Calculated properties

Calculations on Mg2Mn2S3Se (space group C2/m) with LDA yield a magnetization M of 0.0 μ_B/atom.
Calculations on intermetallic MnFe4 (space group C2/m) with TM yield a magnetization M of 1.9 μ_B/atom.
Calculations on intermetallic FeCo2Rh (space group I-4m2) with v2-sregTM yield a magnetization M of 1.7 μ_B/atom.
Calculations on intermetallic PtNi4Zn (space group Cmmm) (spins ferromagnetic) with r²SCAN yield a magnetization M of 0.4 μ_B/atom.
With r2SCAN+D3(BJ), we obtain for titanium vanadium platinum sulfide (TiVPtS6) (space group Cm) (-3% biaxial strain in the (010) plane) a magnetization M of 0.1 μ_B/atom.
With OFR2, we obtain for intermetallic NbMoGa6 (space group P4/mmm) (on the lattice of NbMoAl6) a magnetization M of 0.1 μ_B/atom.
Calculations on RbCo3O6 (space group C2/m) with BEEF-vdW yield a magnetization M of 0.2 μ_B/atom.
Calculations on ordered VSe1.5Te0.5 (space group P-6m2) with GGA-PBEsol yield a magnetization M of 0.3 μ_B/atom.
Calculations on CoFeBi2O8 (space group Cmmm) (at 1.5 GPa) with GGA-PBEsol yield a magnetization M of 0.3 μ_B/atom.
Calculations on LaIrSbO6 (space group P312) with LDA (VWN) yield a magnetization M of 0.1 μ_B/atom.
Calculations on BaIrSiO6 (space group P312) (+4.5% shear strain between [0001] and [11-20]) with HSE yield a magnetization M of 0.3 μ_B/atom.
Calculations on intermetallic Co5CuAl4 (space group P4/mmm) (on the lattice of Ir5CuAl4) with GGA-PBEsol yield a magnetization M of 0.1 μ_B/atom.
With optB88-vdW, we obtain for intermetallic CuCo2Sn2 (space group Pmma) (+1.6% biaxial strain in the (100) plane) a magnetization M of 0.1 μ_B/atom.
With r2SCAN+SOC, we obtain for barium chromium sulfide (BaCrS2) (space group P4/nmm) (+3% biaxial strain in the (001) plane) a magnetization M of 1.0 μ_B/atom.
Calculations on Mn4CoAl5 (space group P4/mmm) (-0.5% biaxial strain in the (001) plane) with GGA-PBEsol yield a magnetization M of 0.9 μ_B/atom.
Calculations on cadmium manganese oxide (CdMnO3) (space group I4/mcm) (on the lattice of CdTiO3) with GGA-PBEsol yield a magnetization M of 0.6 μ_B/atom.
With LDA, we obtain for Mn2GeI6 (space group P-31m) a magnetization M of 1.1 μ_B/atom.
With r²SCAN, we obtain for titanium vanadium oxide (TiVO4) (space group I4_1md) a magnetization M of 0.2 μ_B/atom.
With PBEsol+SOC, we obtain for C10H8Br2F2Sb2Ni (space group P-1) a magnetization M of 0.0 μ_B/atom.
With r²SCAN, we obtain for barium silver nickel antimonide (Ba2AgNiSb2) (space group P-6m2) a magnetization M of 0.1 μ_B/atom.
With GGA-PBEsol, we obtain for Pd2Ni (space group I4/mmm) (spins alternating (110) planes) a magnetization M of 0.0 μ_B/atom.
With GGA-PBEsol, we obtain for MgMn2Hg2Te5 (space group Cm) a magnetization M of 1.0 μ_B/atom.
With PBEsol+U+SOC, we obtain for TbPtBi (space group F-43m) a magnetization M of 2.0 μ_B/atom.
With GGA-PBEsol, we obtain for Sc3Mn2IrSnGe2 (space group Amm2) (+4.5% uniaxial strain along [010], other dimensions held) a magnetization M of 0.7 μ_B/atom.